Computed values

Crystal  Symmetry  Case  Method  Result
Ag1 Bi1 K2  Cmcm  -  SevenNet-0 (machine-learned potential)  energy of formation -0.36 eV/atom
WMoAl10  P312  Ga substituting for Al (site 5 of 5), 1 in 30  PBEsol  substitution energy 0.20 eV